Computed values

crystal; space group; case; functional; remark; result
elementary step cyclo[C(CF3)CHC(CF3)OSiO]* → SiOC(CF3)(CHC(CF3)(O))* on the Cu(111) surface; -; -; harmonic transition-state theory on rev-vdW-DF2; "this method missed its lab check on barriers; only an estimate, as no saddle converged"; "lg(k_fwd/s⁻¹) at 200 °C 3.0; lg(k_fwd/s⁻¹) at 300 °C 4.7; lg(k_fwd/s⁻¹) at 400 °C 6.0; log10 of the reverse rate constant in s⁻¹ at 300 °C 13.1"
cleavage of hydrogen from surface-bound CH3CH, with CH3C and H both staying adsorbed, on Ni2Al3(10-11) terminated by aluminum; -; -; r²SCAN+rVV10//rev-vdW-DF2; the same calculation in rev-vdW-DF2 missed its lab check; Ea from the adsorbed reactant 1.32 eV
a-InGaZnO4 (low density, 5.24 g/cc); -; O atom (neighbours Ga at 1.81 Å (which has 4 O), Ga at 1.86 Å (4 O), Zn at 2.00 Å (4 O)), pristine, quenched model 8, 1 eV broadening, energies calibrated against the measured ZnO peak; r²SCAN with a full core hole; "not checked against measurements; a learned potential made the glass"; "absolute height of the 1st of 2 peaks in the oxygen K-edge absorption spectrum 1.13 Mb; σ_abs at O K-edge peak 2 of 2 0.84 Mb"
aqueous Si–Si bond cleavage in Si(SiH3)2(OH)-SiH3 (a cluster model of silicon) by H2O with the assistance of NH3; -; 3 additional explicit water molecules, 1 M etchant, direct pathway without adduct formation; ωB97M-V/SMD//B3LYP-D4; this method missed its lab check; "ΔEel(separated reactants → reactant complex) -46.4 kJ/mol; electronic energy of the first transition state relative to the separated reactants (Si-O forms, Si-Si breaks and H transfer) 6.1 kJ/mol; electronic energy of the intermediate (bond cleaved, new group on the center) relative to the separated reactants -24.4 kJ/mol; TS2 electronic energy (H transfer, vs. free reactants) -13.4 kJ/mol; electronic energy of the exit-channel complex relative to the separated-reactant asymptote -121.3 kJ/mol"
the gas-phase protolysis Sn(CH3)4 + CH3C(O)OH → Sn(CH3C(O)O)(CH3)3 + CH4; -; -; transition-state theory with Eckart tunneling on PW6B95-D3(BJ)//ωB97X-D3(BJ); the same calculation in ωB97M-V missed its lab check on rates; "log₁₀ of the second-order rate constant (cm³ molecule⁻¹ s⁻¹) in the infinite-pressure limit at 100 °C -28.7; log₁₀ of the second-order rate constant (cm³ molecule⁻¹ s⁻¹) in the infinite-pressure limit at 200 °C -25.7; log₁₀ of the second-order rate constant (cm³ molecule⁻¹ s⁻¹) in the infinite-pressure limit at 300 °C -23.7; log₁₀ of the second-order rate constant (cm³ molecule⁻¹ s⁻¹) in the infinite-pressure limit at 400 °C -22.3"
H-terminated Si(110) except at the reaction site; -; reaction Si2H6(g) → SiH3* + SiH3* (dissociative adsorption) at two top atoms that face each other across a trough (bare Si and bare Si), in-plane supercell area 1.25 nm²; HSE06-D3(BJ)//r²SCAN+rVV10; not checked against measurements; "adsorption energy of the reactant before it reacts (negative values mean binding) -0.44 eV; reaction energy from separated reactants to product -2.62 eV"
Y,W-codoped polar orthorhombic HfO2 (Pca2₁) with 6.25% Y and 3.12% W on the cation sites; -; zero external stress, one Hf29Y2WO64 SQS supercell, one domain, index 1 for the long axis and 3 for the polar axis, pointing along P relative to fluorite; LDA; not checked against measurements; "piezoelectric coefficient e33 -1.50 C/m²; piezoelectric coefficient e31 -1.36 C/m²; piezoelectric coefficient e32 -1.38 C/m²; piezoelectric coefficient e15 -0.15 C/m²; piezoelectric coefficient e24 0.73 C/m²"
Mg-Zr co-doped h-BN-like AlN (8.33% Mg, 8.33% Zr of cation sites), constrained to be planar; -; εxx = εyy = -2% referred to the wurtzite phase's (0001) plane, one SQS realization, Al40Mg4Zr4N48; r²SCAN+rVV10; not checked against measurements; "unit-cell dimension a 3.111 Å; lattice constant c 4.624 Å"
the gas-phase dissociation AlMe2(NC4H8)⁺ → AlMe(NC4H8)⁺ + CH3; -; ligand: pyrrolidino; ωB97M-V//ωB97X-D3(BJ); not checked against measurements; dissociation energy at 0 K 2.27 eV
α-cristobalite SiO2(101) slab with single (Q3) silanols at a coverage of 4.9 nm⁻²; -; "surface O atom (bonded to H and Si, and to Sc of the adsorbate; 0.2 Å above the adsorbate-free surface's top heavy atom) beside intact adsorbed Sc(MeCp)3, adsorbate coverage of 0.61 per nm²"; HSE06 ΔSCF on r²SCAN+rVV10 geometries; "its lab check passed, but had no case like this; partly dissociated, with a bond stretched by over 18%"; "binding energy Eb of the oxygen 1s level with respect to the vacuum level of the surface without adsorbates (calibrated to one measured line) 538.84 eV; O 1s CLS relative to the substrate component 0.88 eV"
aqueous-phase [Cr(C4H5O6)(H2O)4]2+; -; "octahedral, quartet, ligand bound by 1 alcohol OH and 1 carboxyl O, protonated at alcohol O, carboxyl O and coordinated alcohol O; ligand, in any protonation state: L-tartrate"; ωB97M-V/SMD//B3LYP-D4 with 12 explicit outer waters; -; total charge on the outer waters from IAO population analysis 0.79 e
GaN; -; Be_{Ga}–Mn_{Ga}, charge +1, spin 1, about Cs symmetry, nucleus: Ga with 4 N at 1.93 to 2.03 Å, 3.22 Å from the atom with the most spin, mean of 2 alike; DD-PBE0 on HSE06 geometries; the isotropic part lacks core polarization; "isotropic hf interaction constant a of ⁶⁹Ga 21.0 MHz; b(⁶⁹Ga) (axial hf term, A∥ = a + 2b) 1.48 MHz"
one Sb atom on free-standing monolayer 1T-ZrS2 with one S vacancy in the upper face; -; -; rev-vdW-DF2 on r²SCAN+rVV10 geometries; "the same calculation in r2SCAN+rVV10 missed its lab check; may not be converged"; energy at the through-sheet saddle point with respect to an adatom on the defect-free sheet 1.31 eV
MgO; -; Na_{Mg}–Va_{Mg}, charge -1, spin 1, about C2v symmetry, nucleus: Mg with 6 O at 2.02 to 2.16 Å, 2.02 Å from the atom with the most spin, mean of 2 alike; DD-PBE0 on HSE06 geometries; -; "²⁵Mg NQCC 2.83 MHz; net spin within the atom's Voronoi cell -0.005 electrons"
amorphous In-Ga mixed oxide with a molar In-to-Ga ratio of 1:2; -; "In atom (bonded to 5 O; to 6 O without the defect; 3.42 Å from the defect) at interstitial H (charge +1; as a hydroxyl; nearest metals Ga at 2.3 Å, Ga at 2.4 Å, In at 2.8 Å, Ga at 3.0 Å and Ga at 3.0 Å)"; LAK on r²SCAN geometries; "such values missed their lab check, which had only other elements; a learned potential made the glass"; quadrupole coupling constant C_Q of ¹¹⁵In -236 MHz
clean α-Al2O3(0001); -; "Cl atom (in Cl2Si; bonded to Si, and to Al of the surface; Cl-Si 2.17 Å, Cl-surface Al 2.39 Å) of the adsorbed product of the step SiCl3* → SiCl2* + Cl* (earlier: Si2Cl6 dissociates at its bond to SiCl3; SiCl3 = trichlorosilyl), adsorbate coverage of 0.73 per nm²"; r²SCAN ΔSCF on r²SCAN+rVV10 geometries; "its lab check passed, but had no case like this; the product may have lower forms"; binding energy Eb of the chlorine 2p3/2 level with respect to the vacuum level of the surface without adsorbates (calibrated to one measured line) 205.96 eV
adsorbed cyclo-C(CO)CHCHCHCH on the (100) surface of rhodium; -; -; detailed balance with unit sticking on RPBE//rev-vdW-DF2; the same calculation in rev-vdW-DF2 missed its lab check on binding energies; "log10 of the rate constant for desorption in s⁻¹ at 200 °C -5.2; log10 of the rate constant for desorption in s⁻¹ at 300 °C -1.1; log10 of the rate constant for desorption in s⁻¹ at 400 °C 1.8"
amorphous Ga-Zn mixed oxide with a molar Ga-to-Zn ratio of 2:1; -; "O atom (bonded to 2 Ga and 1 Zn; 2.75 Å from the defect) (the lower in coupling of 2 such) at an O vacancy (charge 0; the missing O was bonded to 3 Ga; nearest metals Ga at 1.4 Å, Ga at 1.6 Å, Ga at 2.0 Å, Zn at 3.4 Å and Ga at 3.5 Å)"; HSE06 on r²SCAN geometries; "such values missed their lab check; a learned potential made the glass"; ¹⁷O quadrupole coupling C_Q (eQV_zz/h) 4.99 MHz
HfO2 in the tetragonal P42/nmc phase with 3.12% magnesium and 3.12% molybdenum substitution on the cation sublattice; -; 0 GPa, Hf30MgMoO64 quasirandom supercell, single configuration; r²SCAN; "not checked against measurements; the tetragonal cell is distorted, and is tetragonal only on average; the cell is held, and may deform if free"; average high-frequency dielectric constant ε∞ 4.75
freestanding (011)-oriented antipolar Pbca Hf0.5Zr0.5O2 thin film with a thickness of 3 cation layers; -; clean slab, Hf and Zr on alternating planes, indexed to a 10.0 × 5.2 × 5.1 Å bulk cell; r²SCAN+rVV10; "not checked against measurements; the film left that phase as it relaxed, and what it became depends on the search"; "bond length averaged over cation layer 1 as counted from each of the two surfaces 2.079 Å; bond length averaged over cation layer 2 as counted from each of the two surfaces 2.085 Å"
clean (-111)-oriented monoclinic HfO2 surface; -; "O atom (in C3H9OSi; bonded to Si, and to Hf of the surface) of reacted SiMe3(OH) (split into C3H9OSi (on Hf) and H (on O)), adsorbate coverage of 0.76 per nm²"; PBEsol ΔSCF on r²SCAN+rVV10 geometries; "not checked against measurements; other products may be lower"; core-level O 1s binding-energy shift (relative to O bonded to H and Si in gaseous SiMe3(OH)) -2.81 eV
reaction Al(iPr-amd)(CH3)2* → Al(CH3)2* + iPr-amd* on Al/Cu-terminated θ-CuAl2(101); -; iPr-amd: N,N'-diisopropylacetamidinate; harmonic transition-state theory on RPBE//rev-vdW-DF2; -; "log₁₀(k_−1/s⁻¹), reverse step, per site with θ = 1 for each reacting adsorbate, T = 300 °C 5.8; log10 of the reactive sticking coefficient at 300 °C -18.3"
m-ZrO2; -; Mg_{Zr}–Va_{O}, charge -1, spin 1/2, on the O site with 3 Zr at a mean 2.09 Å, about C1 symmetry, nucleus: Zr with 6 O at 2.05 to 2.26 Å, 3.43 Å from the atom with the most spin; PBEsol on HSE06 geometries; "hardly checked against measurements for such a metal; much of the isotropic part may be the PAW potential's error; the isotropic part is numerically unsure by about 3 MHz; the orbital term is left out, and may be large; the isotropic part lacks core polarization"; ⁹¹Zr isotropic hyperfine coupling constant -57.2 MHz
(21-31) twin interface in Ti (hcp); -; -; RPBE; "the same calculation in r2SCAN missed its lab check; may depend on the cell's size; the boundary is a wide layer"; grain-boundary energy, γGB 0.645 J/m²
ordered Ga0.25Al0.75P; P-43m; Mg_{i} defect, ordered phase of the alloy; r²SCAN with HSE06 band edges; a lower state may be missing; "zero-phonon transition energy for hole capture by the q = 0 defect 1.58 eV; lattice relaxation energy for hole capture by the 0 charge state 0.72 eV; full width at half maximum of the emission band at 300 K for hole capture at charge 0 0.47 eV"
ordered ZnSe0.25S0.75; P-43m; Nb_{Zn} defect, ordered phase of the alloy; G0W0 from r²SCAN + r²SCAN relaxation energies; "less sure for a partly filled d or f shell; an unsure finite-size correction; the host's gap may be too narrow; not converged with the cell's size; not checked against measurements"; triple donor level (3+/2+) above Ev 0.57 eV
SiMe3Cl adsorbed on zinc-blende ZnS(110), with one H2S for each top Zn, a third of them split into SH and H; -; intact molecule, surface coverage 0.82 nm^-2; ωB97M-V//r²SCAN+rVV10; not checked against measurements; energy of adsorption, negative when adsorption is favorable -0.51 eV
bare tetragonal SrTiO3(001), SrO-ended; -; ordered monolayer of the sulfonic acid C18H38O3S (R-SO3H → RSO3* + H*, R = octadecyl, H* on a surface anion), 2.2 molecules per nm², 2 per cell; BEEF-vdW on rev-vdW-DF2 geometries; not checked against measurements; ΔE_rxn per molecule (vs uncoated surface + gas, negative if favourable) -4.11 eV
β-Si3N4; -; Fe_{Si} defect, most stable configuration of each charge state; DD-r²SCAN; "the supercell may bias an open shell's anisotropy; not checked against measurements"; "gradient of formation energy against tensile biaxial strain, (001) plane, charge -2, p-type limit (EF at VBM) -227 meV/%; strain derivative of the defect formation energy for uniaxial stress along [100] (tensile strain positive), charge state -2, EF at the VBM, minimum over defect orientations -102 meV/%; max ∂E_form/∂ε for [100] uniaxial stress, tension positive, maximum taken over orientations, charge state q = -2, εF = VBM -31 meV/%"
bare In0.5Ga0.5As(110) surface; -; "N atom (in F2N; bonded to 2 F, and to As of the surface) of reacted NF3 (split into F2N (on As) and F (on Ga and In)), adsorbate coverage of 0.69 per nm²"; HSE06 ΔSCF on r²SCAN+rVV10 geometries; "not checked against measurements; the alloy is an ordered stand-in; other products may be lower; less sure, as electrons probably drifted into a level that the hole pulls down"; EB(N 1s) − EB(N 1s of N bonded to 3 F in gas-phase NF3) -7.59 eV
CH3CH(CH3)OH/Ru(0001) precovered with cod at a density of 1.3 nm⁻²; -; 1.59 nm² cell, cod: 1,5-cyclooctadiene; rev-vdW-DF2; -; "q_ads (Bader) -0.04 e; adsorbate-induced work function change -0.28 eV; top harmonic vibrational frequency of the adsorbed species 3359 cm-1"
vacancy on the Si site with added H near the Si3N4/Si(001) interface; -; d_int = 1.2 Å (in Si, from interface #1); HSE06; "one site in one model; this method missed its lab check"; a_iso (29Si, atom with the most spin, q = -2) -526.3 MHz